DFT results

| formula | symmetry | theory | remark | onset of direct absorption at 1 per μm [eV] | computed onset above band gap [eV] | onset of direct absorption at 10 per μm [eV] | direct absorption at 589 nm [per μm] | efficiency of an ideal solar cell 0.5 μm thick by direct absorption [%] |
|---|---|---|---|---|---|---|---|---|
| C5H10Cl2CuN4 | P-1 | r2SCAN+rVV10 shifted to the HSE06 gap | - | 3.93 | 0.80 | 4.19 | 0.00 | 0.5 |
| Ca₂TmPaO₆ | R3 | r2SCAN shifted to the HSE06 gap | 4f levels left out | 5.57 | 0.16 | 6.22 | 0.00 | 0.0 |
| CsBr₄ | P2₁/c | r2SCAN+rVV10 shifted to the HSE06 gap | - | 3.12 | 0.01 | 3.15 | 0.00 | 3.3 |
| C₁₂H₁₈Cl₄N₂OZn | P1̄ | r2SCAN+rVV10 shifted to the HSE06 gap | - | 5.49 | 0.08 | 5.70 | 0.00 | 0.0 |
| Gd₅O₄(SeO₃)₂Cl₃ | C2/m | r2SCAN shifted to the HSE06 gap | - | 5.77 | 0.43 | 6.13 | 0.00 | 0.0 |
| (H3O)HSO4 | P212121 | r2SCAN+rVV10 shifted to the HSE06 gap | - | 8.97 | 0.99 | 9.87 | 0.00 | 0.0 |
| K₄TlBr₅ | I4/m | r2SCAN+rVV10 shifted to the HSE06 gap | - | 4.55 | 0.02 | 4.55 | 0.00 | 0.0 |
| BiAl(BO₃)₂ | C2 | r2SCAN shifted to the HSE06 gap | - | 6.03 | 0.48 | 6.14 | 0.00 | 0.0 |
| SnB12H12 | C2/c | r2SCAN shifted to the HSE06 gap | - | 4.31 | 0.00 | 4.78 | 0.00 | 0.0 |
| Rb₂Bi₂(SeO₃)₃F₂ | Cm | r2SCAN shifted to the HSE06 gap with spin–orbit coupling | - | 3.93 | 0.09 | 4.29 | 0.00 | 0.1 |
| RbMnP₃O₉ | R3 | r2SCAN+U shifted to the HSE06 gap | - | 6.45 | 1.17 | 8.46 | 0.00 | 0.0 |
| Pb₃MgBr₈ | R3̄m | r2SCAN shifted to the HSE06 gap with spin–orbit coupling | - | 3.21 | 0.04 | 3.57 | 0.00 | 2.7 |
| C₁₃H₁₂Br₂N₂OZn | P1̄ | r2SCAN+rVV10 shifted to the HSE06 gap | - | 3.28 | 0.02 | 3.38 | 0.00 | 2.4 |
| TlPbBiCl₆ | P3̄1c | r2SCAN+rVV10 shifted to the HSE06 gap | - | 3.79 | 0.10 | 4.49 | 0.00 | 0.3 |
| AsO₂ (arsenic dioxide) | C2/c | r2SCAN shifted to the HSE06 gap | - | 3.82 | 0.30 | 4.27 | 0.00 | 0.6 |
| Rb₂UBr₄Cl₂ | C2/m | r2SCAN+U shifted to the HSE06 gap | - | 3.10 | 0.11 | 4.33 | 0.00 | 1.0 |